Calculations on the Hf2Sc3N4 (001) surface (C2/m, monoclinic) (film thickness 20.2 Å) with PBEsol yield a surface energy σ of 2.21 J/m2.
Calculations on a neutral oxygen vacancy defect (v_O) (next to 2 Fe) in Cu4FeLa4BaO13 (P4/m, tetragonal) (46-atom supercell, elemental reference states) with r²SCAN yield a defect formation energy of 3.32 eV.
Calculations on a phosphorus atom occupying an oxygen lattice site (P_O) in AuOCl (R-3, rhombohedral) (1/12 substitution) with r2SCANh yield a calculated widest gap in the density of states around EF of 1.406 eV, a calculated HOMO-LUMO energy gap ΔEHL of 1.406 eV, a net magnetic moment of the simulation cell (spin only) of 1 Bohr magnetons and a maximum spin magnetic moment on a single atom of 0.281 Bohr magnetons.
With GFN1-xTB (tight binding), we obtain for Ge3Si7C2 (P3m1, trigonal) a DOS near EF (about ±0.4 eV) of 0.144 states/eV per atom.
With HSE06, we obtain for the PtCaH4 (100) surface (Immm, orthorhombic) (film thickness 3.9 Å) a z_max − z_min of the slab's atomic positions of 2.519 Å and a shortest interatomic distance of 1.645 Å.
With PBEsol, we obtain for a neutral Au vacancy (5-fold site) in Y2PdAu3Ga4 (P-4m2) (30-atom cell) a DOS near EF (about ±0.4 eV) of 0.509 states/eV per atom.
Calculations on a molybdenum atom occupying a titanium lattice site (Mo_Ti) in NbTiSi2As2 (P4mm, tetragonal) (1/4 substitution) with PET-OMat-S (machine-learned potential) yield a substitution energy of 0.75 eV.
Calculations on a cobalt atom occupying a silicon lattice site (Co_Si) (site 3 of 7) in Sn5Si7 (Pmm2, orthorhombic) (1/14 substitution) with BEEF-vdW (remark: doubtful) yield a net magnetic moment of the simulation cell (spin only) of 0.070 Bohr magnetons and a maximum spin magnetic moment on a single atom of 0.040 Bohr magnetons.
With HSE06, we obtain for a (0001) surface slab of TiGe2 (approx. thickness 11 Å, Hf instead of the outermost Ti) a calculated Eg of 0.00 eV.
Calculations on the (001) surface of barite (BaSO4) (film thickness 3.6 Å) with HSE06 yield an EA of 1.61 eV.
Calculations on a neutral germanium vacancy defect (v_Ge) (9-fold site) in Sc4Y2Ge3O2 (I4/mmm, tetragonal) (33-atom supercell, elemental reference states) with PBEsol yield a defect formation energy of 3.41 eV.
Calculations on the Ga3NAsSb (100) surface (Imm2, orthorhombic) (film thickness 11.2 Å) with PBEsol yield a DOS near EF (about ±0.2 eV) of 0.132 states/eV per atom.
Calculations on a neutral arsenic vacancy defect (v_As) (site 1 of 2) in In4As3Sb (I-42m, tetragonal) (32-atom supercell, elemental reference states) with HSE06 (remark: doubtful: it includes the strain energy of another functional's geometry) yield a defect formation energy of 3.03 eV.
With SCAN, we obtain for a neutral Rh vacancy in Zr3MoRh2 (P4/mmm) (24-atom cell) a DOS near EF (about ±0.4 eV) of 0.744 states/eV per atom.
With PET-OMat-S (machine-learned potential), we obtain for Hf substituting for Al in rhombohedral LaAlO3 (R-3c) (1 in 8) a substitution energy of -0.38 eV.
With PBEsol, we obtain for a neutral F interstitial in Cs3IrF6 (C2/m) (30-atom cell, from the pure elements) a defect formation energy of -2.29 eV.